A Si atom (bonded to 3 Si at 2.35 to 2.42 Å; 2.0 Å from the defect's centre; 3.9 Å into the Si from the interface) at a Si vacancy (charge 0; 4.8 Å into the Si from the interface) in a stack of SiO2 on Si(001) (model 3) was studied in HSE06 ΔSCF (remark: atoms' shifts narrowly missed their lab check; one small model of the interface; the frozen core made Si's shifts 12% too large in test molecules), where its core-level Si 2p binding-energy shift (relative to the same atom without the defect) equals 0.42 eV.